Computed values

silicon (Fd-3m), Re_Si at the 60° perfect dislocation, Burgers vector 1/2⟨110⟩, line along ⟨110⟩, glide plane (111), core structure: glide set, with a 5/7 ring and its core atoms paired along the line, one defect per 15.4 Å of line | r²SCAN | nearest-neighbor distance of Re in bulk, q = -1: 2.34 angstrom | net charge on the rhenium atom from Löwdin population analysis, for the bulk defect with total charge -1: 0.06 e